Simulation summary

formula, space group, case, theory, remark, result
ferroelectric lithium metatantalate, #161, molybdenum substituting for tantalum (Mo_Ta), hybrid DFT (HSE06), this charge state isn't settled, "nearest-neighbour Mo–O distance, charge state +1 1.79 Å; Δr(Mo) from the lattice site, q = +1 0.03 Å; nearest-neighbour Mo–O distance, charge state 0 1.79 Å; Δr(Mo) from the lattice site, q = 0 0.04 Å; nearest-neighbour Mo–O distance, charge state -1 1.94 Å; Δr(Mo) from the lattice site, q = -1 0.05 Å"
Mg at the Σ9 (221)[1-10] symmetric tilt grain boundary in bcc Mo, -, "substituting on the most open Mo site, one solute atom per 0.89 nm²", DFT (r2SCAN), this method missed its lab check, "solute binding energy relative to a substitutional site in bulk Mo, negative if bound -0.93 eV"
"vacancy-compensated Lu-doped HfO₂ (monoclinic, P21/c) with 12.5% Lu on cation sites and 3.12% vacancies on O sites", -, "relaxed lattice parameters and positions (zero stress), one Hf₂₈Lu₄O₆₂ SQS, no configurational averaging", DFT (r2SCAN), not checked against measurements, short lattice constant of the pseudocubic cell 5.164 Å; length of the middle pseudocubic axis 5.185 Å; longest pseudocubic lattice constant 5.325 Å
"amorphous multicomponent oxide with In, Ga and Zn cations in a mole ratio of 4:2:3", -, "O atom (neighbours Ga at 1.82 Å (which has 4 O), Zn at 1.95 Å (4 O), In at 2.23 Å (5 O)), pristine structure from quench run 2", HSE06 ΔSCF on r2SCAN geometries, not checked against measurements; a learned potential made the glass, O 1s core-level binding energy shift relative to the O average in the defect-free film -0.04 eV
Ir_Mo defect in a free-standing 2H-MoTe₂ monolayer, -, -, hybrid DFT (HSE06), "such sites, shapes and spins missed their lab check", total spin magnetization for charge state +2 1 μ_B; nearest-neighbour Ir–Te distance in charge state +2 2.60 Å; Bader charge of the Ir atom in charge state +2 -0.59 e; total spin magnetization for charge state +1 0.0 μ_B; nearest-neighbour Ir–Te distance in charge state +1 2.58 Å; Bader charge of the Ir atom in charge state +1 -0.59 e
vacant O site in amorphous In–Ga–Zn oxide (In:Ga:Zn = 1:3:2), -, "structure 4, 168 atoms per cell", DFT (r2SCAN), a learned potential made the glass; not checked against measurements; corrected for the glass's own relaxation, "migration energy for long-range transport measured from the global-minimum site, charge state +2 1.38 eV"
isolated Ti atom on free-standing monolayer 1H-MoS₂ containing a tilt grain boundary of misorientation angle 21.8° made of 5- and 7-membered rings with Mo-Mo homoelemental bonds, -, in its adsorbed configuration, r2SCAN+rVV10, -, "QB(Ti) 1.36 e; Hirshfeld atomic spin moment, Ti 0.77 μ_B; total magnetization 0 μ_B; shortest Ti–S distance d_min 2.30 Å; shortest Ti–Mo distance d_min 2.58 Å"
C atom in an interstitial site of the asymmetric 70° (10 6̄ 4̄ 1)/(8 6̄ 2̄ 9̄) GB in hcp Ru, -, "rank 39 among 94 sites, lowest MLIP energy first, solute density 0.99 nm⁻²", LAK + Landauer transport, the same calculation in r2SCAN missed its lab check on pure metals' clean boundaries, ΔRA relative to the clean boundary 0.055 fΩ m²; RA 0.820 fΩ m²; mean electron reflection probability for incidence from the (10 6̄ 4̄ 1) grain 53.7 %; mean electron reflection probability for incidence from the (8 6̄ 2̄ 9̄) grain 59.2 %; Landauer conductance per unit cross-sectional area 0.6882 ×10¹⁵ S/m²
clean TiN(100), -, "reaction MoOCl4 → MoOCl3* + Cl* at a full inhibitor layer of bis(dimethylamino)dimethylsilane (bound by SiMe2(NMe2)2 → SiC4H12N* + C2H6N*; 1.1 per nm²), A = 1.78 nm², P = 10 Pa", transition-state theory on r2SCAN+rVV10, not checked against measurements; with estimated vibrations, "activation energy of the reaction from the adsorbed state, from the local Arrhenius slope at 400 °C 1.02 eV; log10(ν / s⁻¹) of the reaction out of the adsorbed state at 400 °C 13.2; log10 k_fwd (k_fwd in s⁻¹, adsorbed reactant) at 400 °C 5.6; decadic logarithm of the reverse reaction rate constant, k in s⁻¹, at 400 °C 12.3; log10 of the one-way (forward) rate per site in s⁻¹ at 400 °C, with no reverse reaction 4.1"
acetic acid adsorbed on bare β-Si3N4(0001), -, "coverage 0.67 per nm², reacted: split into C2H3O (on N and Si) and OH (on Si), 1 C-O bond opened", r2SCAN+rVV10, "not checked against measurements; the surface is metastable, as it has a lower form; other products may be lower", reactive adsorption energy relative to the gas-phase molecule (negative = exothermic) -6.06 eV
ordered Hf₀.₅Zr₀.₅O₂, #7, "defect pair of fluorine substituting for oxygen and a missing zirconium atom (F_O–v_Zr), polar orthorhombic phase, alternating Hf/Zr (001) layers, charge state -3, O site coordinated by 2 Zr (2.04–2.16 Å) and 1 Hf (2.13 Å)", DFT (r2SCAN), such values missed their lab check, O 1s EB(defective) − EB(pristine) in the initial-state picture for an atom 3.7 Å from the defect centre -0.37 eV
"amorphous multicomponent oxide with In, Ga and Zn cations in a mole ratio of 10:1:1", -, "O atom (neighbours Ga at 1.88 Å (which has 4 O), In at 2.06 Å (4 O), In at 2.07 Å (5 O)), non-defective cell, melt-quench realization 4, spectrum broadened by 1 eV, photon energies calibrated using the experimental ZnO peak", r2SCAN with a full core hole, such values missed their lab check; a learned potential made the glass, O K-edge absorption onset at a cross section of 0.25 Mb 531.94 eV; intensity-weighted mean energy of the O K-edge absorption (528–548 eV) 538.33 eV; O K-edge XAS peak position (1st of 2 peaks) 533.5 eV; hν at the 2nd of 2 O K-edge absorption maxima 546.1 eV
monoclinic HfO2, P21/c, "Ni on Hf's site, in its lowest form at each charge", DD-r2SCAN, the spin is unsure; not checked against measurements, "trap level Et − Ev (-1/-2) 1.67 eV; pressure coefficient of ε(-1/-2) − EV 27 meV/GPa; pressure dependence of the (-1/-2) level depth below EC, d(EC − ET)/dP -19 meV/GPa"
single Li atom on freestanding 1H-MoS₂ monolayer with two adjacent S vacancies in the top S layer, -, "adsorbed state reached from the upper face, periodic substrate layer of 79 atoms", HSE06+rVV10 on r2SCAN+rVV10 geometries, -, "E_HOMO vs. vacuum level on the side with the atom -5.46 eV; bottom empty electronic level, measured from the vacuum level on the side where the atom sits -4.46 eV"
near-interfacial Si DB (back bonds to 2 O and 1 Si) in the SiO₂/Si₀.₇₅Ge₀.₂₅(110) structure with Si₀.₇₅Ge₀.₂₅ constrained in-plane to the Si lattice, -, "1.4 Å into the amorphous SiO2 from interface 1, total charge 0, reaction: Si-H → bare Si + H in a nearby bond", r2SCAN + harmonic transition-state theory, "one path at one site in one model; the bonds that change differ from those named; a lower spin state wasn't relaxed; only H's modes are counted, with one too many at the saddle; no tunnelling; the same calculation in HSE06 missed its lab check", "forward-rate isotope ratio, H over D, at T = 125 °C 1.6; forward-rate isotope ratio, H over D, at T = 400 °C 1.2; KIE (kH/kD) of the reverse reaction at 125 °C 1.4; KIE (kH/kD) of the reverse reaction at 400 °C 1.2"
[In(C₃H₂O₄)₂(H₂O)₂]⁻ in aqueous solution, -, "octahedral, singlet, ligand bound by 4 carboxyl O; ligand, in any protonation state: malonate", ωB97M-V/SMD//B3LYP-D4 with 12 explicit outer waters, -, net intrinsic atomic orbital charge of the outer-sphere water molecules -0.08 e